Relaxed structures from a DFT study of these cases:
- MoCl5 adsorbed on a full inhibitor layer of butanoic acid (bound by nPrCOOH → C4H7O2* + ½ H2; 5.6 per nm²) on bare TiN(100)
- the reaction MoCl5 → MoCl4* + Cl* at a full inhibitor layer of butanoic acid (bound by nPrCOOH → C4H7O2* + ½ H2; 5.6 per nm²) on bare TiN(100)
- the reaction [C4H7O2]* + MoCl5 → Cl* + [C4H7O2]MoCl4* at a full inhibitor layer of butanoic acid (bound by nPrCOOH → C4H7O2* + ½ H2; 5.6 per nm²) on bare TiN(100)
- MoCl5 adsorbed on a full inhibitor layer of butanoic acid (bound by nPrCOOH → C4H7O2* + ½ H2; 5.6 per nm²), less one molecule per cell, on bare TiN(100)
- the reaction MoCl5 → MoCl5* (between the inhibitors) at a full inhibitor layer of butanoic acid (bound by nPrCOOH → C4H7O2* + ½ H2; 5.6 per nm²), less one molecule per cell, on bare TiN(100)
- the reaction MoCl5 → MoCl4* + Cl* at a full inhibitor layer of butanoic acid (bound by nPrCOOH → C4H7O2* + ½ H2; 5.6 per nm²), less one molecule per cell, on bare TiN(100)
- the reaction [C4H7O2]* + MoCl5 → Cl* + [C4H7O2]MoCl4* at a full inhibitor layer of butanoic acid (bound by nPrCOOH → C4H7O2* + ½ H2; 5.6 per nm²), less one molecule per cell, on bare TiN(100)

They can include metastable forms and reference structures, such as a clean host or a free molecule. Learned potentials proposed many of the starting structures, and made any amorphous part.

A slab (C40H70N80O20Ti80), relaxed in r2SCAN+rVV10 with the first 80 atoms held:
290
Lattice="13.3585 0 0 0 13.3585 0 0 0 27.5" pbc="T T F"
N 0 0 6
N 6.679 0 6
Ti 4.676 0.668 6
Ti 11.355 0.668 6
N 2.672 1.336 6
N 9.351 1.336 6
Ti 0.668 2.004 6
Ti 7.347 2.004 6
N 5.343 2.672 6
N 12.023 2.672 6
Ti 3.34 3.34 6
Ti 10.019 3.34 6
N 1.336 4.008 6
N 8.015 4.008 6
Ti 6.011 4.676 6
Ti 12.691 4.676 6
N 4.008 5.343 6
N 10.687 5.343 6
Ti 2.004 6.011 6
Ti 8.683 6.011 6
N 0 6.679 6
N 6.679 6.679 6
Ti 4.676 7.347 6
Ti 11.355 7.347 6
N 2.672 8.015 6
N 9.351 8.015 6
Ti 0.668 8.683 6
Ti 7.347 8.683 6
N 5.343 9.351 6
N 12.023 9.351 6
Ti 3.34 10.019 6
Ti 10.019 10.019 6
N 1.336 10.687 6
N 8.015 10.687 6
Ti 6.011 11.355 6
Ti 12.691 11.355 6
N 4.008 12.023 6
N 10.687 12.023 6
Ti 2.004 12.691 6
Ti 8.683 12.691 6
Ti 0 0 8.112
Ti 6.679 0 8.112
N 4.676 0.668 8.112
N 11.355 0.668 8.112
Ti 2.672 1.336 8.112
Ti 9.351 1.336 8.112
N 0.668 2.004 8.112
N 7.347 2.004 8.112
Ti 5.343 2.672 8.112
Ti 12.023 2.672 8.112
N 3.34 3.34 8.112
N 10.019 3.34 8.112
Ti 1.336 4.008 8.112
Ti 8.015 4.008 8.112
N 6.011 4.676 8.112
N 12.691 4.676 8.112
Ti 4.008 5.343 8.112
Ti 10.687 5.343 8.112
N 2.004 6.011 8.112
N 8.683 6.011 8.112
Ti 0 6.679 8.112
Ti 6.679 6.679 8.112
N 4.676 7.347 8.112
N 11.355 7.347 8.112
Ti 2.672 8.015 8.112
Ti 9.351 8.015 8.112
N 0.668 8.683 8.112
N 7.347 8.683 8.112
Ti 5.343 9.351 8.112
Ti 12.023 9.351 8.112
N 3.34 10.019 8.112
N 10.019 10.019 8.112
Ti 1.336 10.687 8.112
Ti 8.015 10.687 8.112
N 6.011 11.355 8.112
N 12.691 11.355 8.112
Ti 4.008 12.023 8.112
Ti 10.687 12.023 8.112
N 2.004 12.691 8.112
N 8.683 12.691 8.112
Ti 4.676 0.663 10.229
Ti 11.353 0.673 10.226
Ti 0.671 2.009 10.231
Ti 7.338 1.993 10.225
Ti 3.343 3.341 10.221
Ti 10.016 3.339 10.217
Ti 6.011 4.67 10.242
Ti 12.697 4.686 10.222
Ti 2.004 6.016 10.223
Ti 8.682 6.006 10.23
Ti 4.686 7.336 10.228
Ti 11.35 7.351 10.226
N 2.675 8.015 10.242
Ti 0.665 8.688 10.218
Ti 7.347 8.678 10.23
Ti 3.343 10.02 10.207
Ti 10.02 10.019 10.238
N 1.335 10.693 10.247
Ti 6.01 11.348 10.226
Ti 12.686 11.359 10.226
N 4.004 12.023 10.25
Ti 1.997 12.702 10.219
Ti 8.689 12.689 10.228
N 13.355 0.006 10.256
N 2.672 1.34 10.259
N 9.347 1.335 10.255
N 5.343 2.668 10.259
N 12.025 2.677 10.251
N 1.337 4.011 10.252
N 8.01 4.002 10.255
N 4.01 5.342 10.261
N 10.689 5.344 10.256
N -0.001 6.688 10.258
N 6.683 6.673 10.266
N 9.35 8.014 10.26
N 5.344 9.345 10.26
N 12.021 9.354 10.256
N 8.016 10.684 10.251
N 10.688 12.024 10.262
N 6.68 13.349 10.263
N 10.018 3.34 12.246
N 3.339 10.023 12.233
N 4.684 0.629 12.292
N 11.342 0.704 12.294
N 7.318 1.975 12.296
N 3.341 3.342 12.252
N 12.719 4.702 12.284
N 1.994 6.05 12.289
N 8.698 5.976 12.293
N 4.693 7.317 12.301
N 11.335 7.337 12.289
Ti 2.672 8.025 12.337
N 0.694 8.704 12.293
N 7.334 8.697 12.301
Ti 1.336 10.691 12.344
N 5.978 11.33 12.295
N 12.704 11.339 12.293
N 1.987 12.724 12.284
N 8.707 12.704 12.302
Ti 0 0.019 12.37
Ti 9.339 1.346 12.364
Ti 2.667 1.351 12.376
N 0.672 2.016 12.358
Ti 5.343 2.654 12.37
Ti 12.024 2.677 12.351
Ti 1.333 4.031 12.357
Ti 8.005 3.993 12.365
N 6.009 4.662 12.376
Ti 4.009 5.336 12.375
Ti 10.692 5.328 12.362
Ti 0.006 6.714 12.375
Ti 6.692 6.669 12.385
Ti 9.349 8.015 12.375
Ti 5.331 9.345 12.372
Ti 12.024 9.356 12.369
N 10.02 10.02 12.363
Ti 8.024 10.678 12.351
Ti 3.99 12.015 12.353
Ti 10.698 12.036 12.378
Ti 6.679 13.322 12.382
O 2.964 8.158 14.324
O 7.84 10.935 14.335
O 3.038 1.466 14.385
O 9.176 1.679 14.387
O 5.09 2.377 14.407
O 11.935 3.016 14.363
O 8.176 3.693 14.377
O 1.616 4.217 14.362
O 10.937 5.028 14.4
O 3.66 5.154 14.418
O 7.088 6.764 14.424
O 13.172 7.042 14.422
O 9.096 7.775 14.376
O 12.156 9.046 14.378
O 4.993 9.121 14.429
O 1.628 10.877 14.358
O 3.642 11.876 14.384
O 11.044 12.22 14.396
O 6.791 12.919 14.425
O 13.053 13.229 14.378
C 11.612 4.095 14.933
C 4.027 8.479 14.933
C 2.596 11.437 14.945
C 4.138 1.751 14.95
C 8.708 2.704 14.96
C 2.642 4.651 14.968
C 8.177 7.121 14.956
C 12.559 8.004 14.972
C 7.244 11.86 14.952
C 12.067 12.694 14.966
H 12.958 5.011 16.182
H 4.751 7.044 16.182
H 4.116 0.173 16.266
C 12.124 4.316 16.328
H 9.294 5.974 16.262
C 4.132 7.937 16.327
H 6.4 1.059 16.395
C 4.29 1.247 16.361
C 8.479 6.703 16.372
C 12.202 7.884 16.433
C 2.477 11.618 16.436
C 7.044 11.638 16.426
H 0.032 2.599 16.453
C 8.823 2.803 16.459
C 2.598 4.523 16.471
H 11.395 7.141 16.46
H 7.439 9.536 16.507
C 12.151 12.614 16.467
H 6.924 5.254 16.587
H 3.138 7.583 16.614
H 11.029 10.807 16.553
H 5.963 11.509 16.569
H 1.983 12.589 16.582
H 10.124 1.127 16.694
H 2.051 3.599 16.682
H 9.558 3.595 16.652
H 4.625 3.882 16.661
H 0.694 10.455 16.747
H 8.854 10.517 16.673
H 13.154 12.25 16.703
H 7.876 3.193 16.837
H 1.957 5.335 16.836
H 11.771 8.832 16.761
H 12.125 0.282 16.85
H 11.374 4.864 16.909
H 8.915 7.564 16.89
H 2.173 9.556 16.892
H 3.48 11.719 16.857
H 8.452 0.771 16.997
C 5.624 1.468 17.046
H 3.45 1.63 16.951
C 12.6 3.066 17.047
H 0.431 6.546 16.967
C 7.811 10.448 16.98
H 10.112 12.224 16.985
H 7.306 12.554 16.959
H 11.782 2.342 17.077
H 5.841 2.533 17.147
H 4.376 5.527 17.14
C 1.712 10.513 17.144
C 11.087 11.746 17.11
C 9.224 1.524 17.166
C 3.933 4.536 17.191
C 7.329 6.098 17.151
H 6.525 6.833 17.223
H 5.806 8.927 17.223
C 13.327 7.45 17.363
H 0.75 8.211 17.368
C 4.74 8.81 17.411
H 4.313 9.815 17.374
C 5.647 0.808 18.42
H 5.401 13.103 18.354
C 13.072 3.362 18.464
H 0.534 4.085 18.469
H 8.562 4.939 18.516
C 7.706 10.376 18.497
C 3.787 4.125 18.649
C 7.755 5.676 18.551
C 11.364 11.479 18.582
C 9.436 1.735 18.658
H 3.326 3.138 18.744
C 1.708 10.715 18.652
H 12.302 10.931 18.71
H 10.264 2.426 18.845
H 12.065 6.429 18.804
C 12.826 7.214 18.781
C 4.508 8.204 18.79
H 6.664 10.337 18.825
H 6.628 0.89 18.892
H 4.955 7.209 18.866
H 8.214 9.495 18.897
H 1.235 11.663 18.92
H 0.065 2.456 18.964
H 3.437 8.099 18.992
H 2.728 10.733 19.046
H 10.569 10.885 19.037
H 8.156 11.261 18.958
H 4.917 1.271 19.089
H 8.546 2.162 19.127
H 12.266 3.784 19.071
H 6.926 5.232 19.107
H 8.118 6.533 19.125
H 11.452 12.411 19.148
H 9.665 0.796 19.167
H 4.755 4.089 19.155
H 3.154 4.833 19.194
H 12.373 8.122 19.191
H 1.168 9.915 19.165
H 0.278 6.913 19.449
H 4.938 8.822 19.581

A slab (C40H70N80O20Ti80), relaxed in r2SCAN+rVV10 with the first 80 atoms held:
290
Lattice="13.3585 0 0 0 13.3585 0 0 0 27.5" pbc="T T F"
N 0 0 6
N 6.679 0 6
Ti 4.676 0.668 6
Ti 11.355 0.668 6
N 2.672 1.336 6
N 9.351 1.336 6
Ti 0.668 2.004 6
Ti 7.347 2.004 6
N 5.343 2.672 6
N 12.023 2.672 6
Ti 3.34 3.34 6
Ti 10.019 3.34 6
N 1.336 4.008 6
N 8.015 4.008 6
Ti 6.011 4.676 6
Ti 12.691 4.676 6
N 4.008 5.343 6
N 10.687 5.343 6
Ti 2.004 6.011 6
Ti 8.683 6.011 6
N 0 6.679 6
N 6.679 6.679 6
Ti 4.676 7.347 6
Ti 11.355 7.347 6
N 2.672 8.015 6
N 9.351 8.015 6
Ti 0.668 8.683 6
Ti 7.347 8.683 6
N 5.343 9.351 6
N 12.023 9.351 6
Ti 3.34 10.019 6
Ti 10.019 10.019 6
N 1.336 10.687 6
N 8.015 10.687 6
Ti 6.011 11.355 6
Ti 12.691 11.355 6
N 4.008 12.023 6
N 10.687 12.023 6
Ti 2.004 12.691 6
Ti 8.683 12.691 6
Ti 0 0 8.112
Ti 6.679 0 8.112
N 4.676 0.668 8.112
N 11.355 0.668 8.112
Ti 2.672 1.336 8.112
Ti 9.351 1.336 8.112
N 0.668 2.004 8.112
N 7.347 2.004 8.112
Ti 5.343 2.672 8.112
Ti 12.023 2.672 8.112
N 3.34 3.34 8.112
N 10.019 3.34 8.112
Ti 1.336 4.008 8.112
Ti 8.015 4.008 8.112
N 6.011 4.676 8.112
N 12.691 4.676 8.112
Ti 4.008 5.343 8.112
Ti 10.687 5.343 8.112
N 2.004 6.011 8.112
N 8.683 6.011 8.112
Ti 0 6.679 8.112
Ti 6.679 6.679 8.112
N 4.676 7.347 8.112
N 11.355 7.347 8.112
Ti 2.672 8.015 8.112
Ti 9.351 8.015 8.112
N 0.668 8.683 8.112
N 7.347 8.683 8.112
Ti 5.343 9.351 8.112
Ti 12.023 9.351 8.112
N 3.34 10.019 8.112
N 10.019 10.019 8.112
Ti 1.336 10.687 8.112
Ti 8.015 10.687 8.112
N 6.011 11.355 8.112
N 12.691 11.355 8.112
Ti 4.008 12.023 8.112
Ti 10.687 12.023 8.112
N 2.004 12.691 8.112
N 8.683 12.691 8.112
Ti 4.67 0.663 10.224
Ti 11.363 0.675 10.216
N 9.349 1.335 10.237
Ti 0.673 2.005 10.239
Ti 7.339 1.998 10.213
N 5.342 2.67 10.247
Ti 3.339 3.342 10.221
Ti 10.02 3.344 10.216
Ti 6.013 4.672 10.24
Ti 12.7 4.687 10.224
Ti 2.006 6.018 10.229
Ti 8.684 6.005 10.235
Ti 4.685 7.335 10.229
Ti 11.348 7.348 10.229
Ti 0.669 8.691 10.229
Ti 7.351 8.677 10.227
Ti 3.335 10.021 10.21
Ti 10.017 10.011 10.235
Ti 6.007 11.346 10.218
Ti 12.693 11.357 10.229
N 4.002 12.023 10.249
N 10.688 12.021 10.244
Ti 1.993 12.702 10.231
Ti 8.686 12.684 10.211
N 13.356 0.005 10.268
N 2.671 1.339 10.268
N 12.028 2.679 10.253
N 1.338 4.012 10.255
N 8.013 4.002 10.264
N 4.009 5.342 10.265
N 10.69 5.344 10.258
N 0 6.69 10.262
N 6.684 6.673 10.262
N 2.676 8.016 10.253
N 9.349 8.011 10.266
N 5.343 9.344 10.252
N 12.021 9.352 10.255
N 1.335 10.694 10.263
N 8.015 10.683 10.252
N 6.677 13.35 10.25
N 10.022 3.336 12.246
N 3.334 10.024 12.239
N 4.685 0.632 12.28
N 11.341 0.702 12.274
Ti 9.347 1.328 12.326
N 7.323 1.977 12.276
Ti 5.353 2.669 12.345
N 3.341 3.341 12.251
N 12.722 4.703 12.285
N 8.7 5.972 12.305
N 1.998 6.051 12.301
N 4.693 7.316 12.296
N 11.333 7.337 12.3
N 0.699 8.708 12.301
N 7.336 8.701 12.292
N 5.98 11.335 12.288
N 12.7 11.34 12.292
Ti 10.678 12.025 12.339
N 1.985 12.722 12.304
N 8.7 12.698 12.276
Ti 13.34 0.019 12.395
Ti 2.677 1.348 12.389
N 0.671 2.011 12.371
Ti 12.024 2.682 12.362
Ti 1.334 4.027 12.364
Ti 8.02 3.974 12.386
N 6.015 4.661 12.376
Ti 4.001 5.335 12.386
Ti 10.693 5.336 12.367
Ti 0.007 6.715 12.377
Ti 6.689 6.655 12.379
Ti 2.681 8.03 12.358
Ti 9.342 8.014 12.39
Ti 5.343 9.354 12.354
Ti 12.013 9.354 12.363
N 10.014 10.016 12.36
Ti 1.342 10.698 12.376
Ti 8.018 10.687 12.358
Ti 3.996 12.011 12.358
Ti 6.674 13.333 12.358
O 9.217 1.575 14.316
O 5.14 2.44 14.343
O 10.928 12.174 14.33
O 3.123 1.458 14.428
O 11.934 3.029 14.371
O 8.257 3.598 14.421
O 1.614 4.19 14.363
O 10.953 5.049 14.395
O 7.028 6.806 14.388
O 13.261 7.111 14.429
O 9.037 7.809 14.416
O 3.044 8.151 14.37
O 12.213 9.101 14.361
O 5.055 9.155 14.374
O 7.819 10.986 14.363
O 3.682 11.868 14.352
O 6.794 12.986 14.381
O 12.945 13.166 14.4
O 3.659 5.119 14.45
O 1.651 10.918 14.485
C 4.235 1.792 14.938
C 8.825 2.597 14.946
C 11.596 4.108 14.942
C 4.145 8.46 14.914
C 7.253 11.949 14.948
C 11.976 12.541 14.927
C 2.641 4.6 14.985
C 8.059 7.242 14.982
C 12.828 8.17 14.963
C 2.644 11.505 14.992
H 4.453 0.268 16.319
H 6.64 1.213 16.266
C 4.529 1.354 16.347
H 10.869 1.404 16.333
H 13.11 4.475 16.304
H 7.949 4.924 16.32
H 5.425 7.499 16.252
C 4.413 7.91 16.283
H 10.783 10.473 16.297
H 13.016 11.485 16.315
C 9.108 2.606 16.428
C 12.035 4.268 16.372
H 3.715 7.09 16.431
C 13.039 8.41 16.436
C 2.697 11.929 16.447
C 7.106 11.862 16.444
C 12.129 12.12 16.356
H 2.489 13.004 16.398
C 2.566 4.42 16.486
C 8.112 7.048 16.478
H 13.326 9.459 16.525
H 9.411 0.499 16.589
H 2.089 3.447 16.646
H 6.441 5.706 16.625
H 1.646 7.605 16.576
H 6.844 9.76 16.619
H 6.09 2.797 16.719
H 9.616 3.543 16.657
H 11.556 6.323 16.696
H 8.506 10.263 16.713
H 3.751 11.845 16.721
H 6.063 12.108 16.676
H 1.839 5.158 16.841
H 9.152 7.141 16.794
C 9.927 1.413 16.888
C 5.898 1.733 16.876
H 11.959 3.294 16.863
H 4.593 3.855 16.882
C 7.495 5.72 16.91
H 7.572 7.883 16.938
H 12.055 8.338 16.917
C 10.972 11.334 16.945
H 10.061 11.935 16.917
H 7.696 12.676 16.882
H 3.718 1.692 17.002
H 8.158 2.668 16.961
H 10.241 5.251 17.025
H 0.379 6.47 16.956
C 7.5 10.526 17.041
H 12.405 12.991 16.96
C 11.32 5.359 17.148
C 0.693 7.504 17.104
H 4.278 5.525 17.182
H 4.866 9.796 17.23
C 3.847 4.533 17.289
H 1.685 10.247 17.347
C 4.279 8.897 17.433
H 3.238 9.21 17.503
C 1.857 11.304 17.55
H 0.879 11.771 17.598
C 6.044 1.373 18.347
C 10.184 1.416 18.386
C 7.645 5.444 18.398
H 12.18 10.298 18.429
C 11.258 10.883 18.372
H 5.872 0.305 18.515
C 11.672 5.339 18.628
C 0.856 7.789 18.591
C 7.418 10.547 18.56
H 10.792 0.559 18.683
H 7.042 1.607 18.725
H 10.713 2.32 18.699
H 7.188 4.487 18.665
H 8.695 5.403 18.698
H 5.764 7.982 18.716
C 4.709 8.263 18.748
C 3.6 4.245 18.764
H 12.752 5.375 18.784
H 1.26 8.788 18.773
H 10.449 10.262 18.762
H 3.208 3.236 18.915
H 4.132 7.356 18.95
H 6.404 10.776 18.904
H 3.511 11.02 18.939
C 2.529 11.497 18.905
H 9.252 1.371 18.955
H 5.324 1.92 18.959
H 7.164 6.218 19.003
H 7.706 9.588 18.995
H 8.083 11.312 18.973
H 11.374 11.736 19.047
H 11.306 4.426 19.104
H 1.535 7.074 19.061
H 13.257 7.728 19.112
H 2.676 12.562 19.11
H 2.866 4.942 19.18
H 11.229 6.185 19.158
H 4.517 4.34 19.349
H 4.569 8.941 19.592
H 1.923 11.086 19.715

A slab (C40Cl5H70MoN80O20Ti80, net moment 2.4 μB), relaxed in r2SCAN+rVV10 with the first 80 atoms held:
296
Lattice="13.3585 0 0 0 13.3585 0 0 0 30" pbc="T T F"
N 0 0 6
N 6.679 0 6
Ti 4.676 0.668 6
Ti 11.355 0.668 6
N 2.672 1.336 6
N 9.351 1.336 6
Ti 0.668 2.004 6
Ti 7.347 2.004 6
N 5.343 2.672 6
N 12.023 2.672 6
Ti 3.34 3.34 6
Ti 10.019 3.34 6
N 1.336 4.008 6
N 8.015 4.008 6
Ti 6.011 4.676 6
Ti 12.691 4.676 6
N 4.008 5.343 6
N 10.687 5.343 6
Ti 2.004 6.011 6
Ti 8.683 6.011 6
N 0 6.679 6
N 6.679 6.679 6
Ti 4.676 7.347 6
Ti 11.355 7.347 6
N 2.672 8.015 6
N 9.351 8.015 6
Ti 0.668 8.683 6
Ti 7.347 8.683 6
N 5.343 9.351 6
N 12.023 9.351 6
Ti 3.34 10.019 6
Ti 10.019 10.019 6
N 1.336 10.687 6
N 8.015 10.687 6
Ti 6.011 11.355 6
Ti 12.691 11.355 6
N 4.008 12.023 6
N 10.687 12.023 6
Ti 2.004 12.691 6
Ti 8.683 12.691 6
Ti 0 0 8.112
Ti 6.679 0 8.112
N 4.676 0.668 8.112
N 11.355 0.668 8.112
Ti 2.672 1.336 8.112
Ti 9.351 1.336 8.112
N 0.668 2.004 8.112
N 7.347 2.004 8.112
Ti 5.343 2.672 8.112
Ti 12.023 2.672 8.112
N 3.34 3.34 8.112
N 10.019 3.34 8.112
Ti 1.336 4.008 8.112
Ti 8.015 4.008 8.112
N 6.011 4.676 8.112
N 12.691 4.676 8.112
Ti 4.008 5.343 8.112
Ti 10.687 5.343 8.112
N 2.004 6.011 8.112
N 8.683 6.011 8.112
Ti 0 6.679 8.112
Ti 6.679 6.679 8.112
N 4.676 7.347 8.112
N 11.355 7.347 8.112
Ti 2.672 8.015 8.112
Ti 9.351 8.015 8.112
N 0.668 8.683 8.112
N 7.347 8.683 8.112
Ti 5.343 9.351 8.112
Ti 12.023 9.351 8.112
N 3.34 10.019 8.112
N 10.019 10.019 8.112
Ti 1.336 10.687 8.112
Ti 8.015 10.687 8.112
N 6.011 11.355 8.112
N 12.691 11.355 8.112
Ti 4.008 12.023 8.112
Ti 10.687 12.023 8.112
N 2.004 12.691 8.112
N 8.683 12.691 8.112
N 13.355 0.002 10.219
Ti 4.668 0.662 10.213
Ti 0.659 1.977 10.234
Ti 7.346 2 10.209
N 5.342 2.672 10.242
Ti 3.333 3.343 10.223
Ti 10.019 3.332 10.218
N 1.336 4.008 10.248
Ti 6.012 4.675 10.235
Ti 12.701 4.678 10.216
Ti 2.011 6.024 10.214
Ti 8.68 6.003 10.229
Ti 4.686 7.336 10.228
Ti 11.345 7.349 10.22
N 2.675 8.02 10.247
Ti 0.665 8.7 10.225
Ti 7.35 8.682 10.232
Ti 3.337 10.027 10.21
Ti 10.018 10.016 10.243
Ti 6.013 11.346 10.215
Ti 12.694 11.385 10.246
Ti 8.696 12.687 10.216
N 6.681 13.352 10.243
Ti 11.4 0.652 10.251
N 2.669 1.338 10.275
N 9.366 1.328 10.253
N 12.024 2.671 10.261
N 8.016 4.002 10.262
N 4.009 5.341 10.269
N 10.689 5.341 10.252
N -0.001 6.688 10.251
N 6.683 6.675 10.263
N 9.347 8.014 10.265
N 5.342 9.346 10.254
N 12.022 9.359 10.264
N 1.334 10.697 10.266
N 8.016 10.685 10.269
N 3.992 12.028 10.253
N 10.687 12.019 10.252
Ti 1.951 12.714 10.254
N 4.687 0.638 12.249
N 10.02 3.334 12.232
N 3.341 10.028 12.227
N 0.67 2.031 12.281
N 7.334 1.981 12.274
Ti 5.363 2.675 12.339
N 3.339 3.344 12.252
N 12.718 4.699 12.273
N 2.001 6.049 12.278
N 8.695 5.973 12.294
N 4.691 7.316 12.296
N 11.332 7.337 12.289
N 0.699 8.708 12.285
N 7.329 8.706 12.298
N 10.006 9.997 12.347
N 5.975 11.342 12.285
N 12.696 11.349 12.304
N 1.926 12.746 12.331
N 8.695 12.7 12.272
N 11.416 0.656 12.383
Ti 2.663 1.346 12.404
Ti 9.332 1.327 12.352
Ti 12.034 2.672 12.374
Ti 1.331 4.038 12.358
Ti 8.027 3.978 12.394
N 6.014 4.665 12.366
Ti 3.993 5.335 12.401
Ti 10.689 5.349 12.359
Ti 0.009 6.695 12.355
Ti 6.685 6.655 12.382
Ti 2.673 8.028 12.352
Ti 9.337 8.022 12.393
Ti 5.331 9.342 12.364
Ti 12.023 9.326 12.375
Ti 1.343 10.718 12.383
Ti 7.991 10.699 12.399
Ti 4.032 12.013 12.352
Ti 10.684 12.024 12.379
Ti 6.679 13.353 12.35
Ti 13.321 13.338 13.028
O 9.193 1.594 14.319
O 5.223 2.484 14.335
O 11.816 3.087 14.324
O 1.566 4.214 14.308
O 3.004 8.148 14.342
O 3.746 11.926 14.324
O 6.76 13.063 14.332
O 3.236 1.467 14.363
O 8.245 3.62 14.414
O 10.905 5.128 14.381
O 7.021 6.805 14.388
O 13.293 7.021 14.371
O 9.026 7.813 14.386
O 12.278 9.02 14.356
O 5.009 9.159 14.384
O 1.77 10.875 14.421
O 7.685 11.022 14.436
O 10.537 11.935 14.367
O 3.611 5.114 14.48
O 12.714 12.182 14.738
C 4.293 1.862 14.925
C 11.498 4.15 14.928
C 12.892 8.075 14.941
C 4.062 8.525 14.933
Cl 0.511 1.106 14.983
C 8.784 2.607 14.955
C 2.574 4.599 14.983
C 8.053 7.249 14.972
C 2.721 11.508 14.955
C 7.089 12.005 14.959
C 11.568 11.854 15.113
H 10.8 9.36 16.062
H 9.47 10.434 16.213
H 12.982 4.364 16.34
H 4.669 7.1 16.265
H 5.689 11.366 16.324
C 4.457 1.558 16.385
C 9.004 2.592 16.442
C 11.896 4.225 16.371
H 7.657 5.006 16.388
H 1.6 7.116 16.441
C 4.204 8.09 16.357
C 13.17 8.271 16.401
C 2.688 11.873 16.409
C 6.615 11.949 16.386
H 2.26 12.885 16.43
H 4.391 0.471 16.463
H 10.638 1.206 16.455
H 6.569 1.506 16.506
H 2.186 3.259 16.515
C 2.405 4.332 16.455
C 8.141 7.088 16.465
H 0.239 9.271 16.483
C 11.366 11.38 16.523
H 9.07 0.461 16.62
H 5.915 3.098 16.724
H 9.604 3.469 16.685
H 1.455 4.794 16.726
H 9.199 7.055 16.725
C 10.428 10.188 16.662
H 3.725 11.968 16.741
H 6.329 12.96 16.669
H 11.77 3.232 16.809
H 6.313 6.017 16.812
H 11.468 6.286 16.771
H 3.209 7.92 16.762
C 9.666 1.32 16.948
H 3.578 1.925 16.922
H 8.05 2.778 16.937
H 7.753 8.011 16.914
H 12.209 8.328 16.92
H 6.018 9.093 16.886
C 5.754 2.05 16.989
C 7.381 5.875 16.991
H 0.193 6.265 16.994
C 0.697 7.228 17.044
H 12.34 11.178 16.966
H 10.139 5.221 17.077
H 2.165 9.929 17.141
H 10.959 12.236 17.078
H 4.439 4.358 17.174
C 11.221 5.308 17.19
H 7.702 10.301 17.24
H 0.852 11.093 17.158
C 5.017 8.957 17.295
H 4.567 9.953 17.35
C 1.918 10.973 17.35
C 7.526 11.357 17.446
H 8.501 11.844 17.399
C 3.459 4.744 17.461
H 3.549 5.83 17.473
C 10.289 9.787 18.124
Cl 0.297 1.467 18.25
H 9.612 8.939 18.255
C 9.832 1.313 18.459
C 5.786 1.857 18.498
C 7.638 5.608 18.467
C 1.017 7.563 18.493
H 5.416 7.312 18.65
H 1.538 8.518 18.581
H 11.257 9.508 18.552
C 11.591 5.223 18.664
H 8.674 5.313 18.651
C 5.059 8.344 18.688
H 9.913 10.613 18.732
H 10.315 0.397 18.805
H 5.54 0.828 18.77
H 10.452 2.148 18.796
H 6.998 4.803 18.838
H 12.674 5.237 18.807
C 2.233 11.311 18.8
C 6.949 11.54 18.844
H 6.768 2.089 18.915
H 2.972 3.17 18.888
C 3.066 4.257 18.852
H 5.911 11.203 18.899
H 8.869 1.392 18.97
H 5.058 2.499 18.993
H 1.645 6.799 18.954
H 3.282 11.107 19.036
H 2.07 12.376 18.986
H 11.227 4.294 19.108
H 2.093 4.659 19.146
H 7.443 6.494 19.077
H 0.102 7.64 19.086
H 4.061 8.326 19.133
H 6.97 12.59 19.138
H 11.168 6.054 19.232
H 5.714 8.901 19.359
H 1.612 10.75 19.498
H 3.794 4.559 19.608
H 7.523 10.98 19.584
Mo 0.134 0.837 20.417
Cl 12.326 12.224 20.443
Cl 2.274 1.124 21.171
Cl 12.139 2.319 21.455
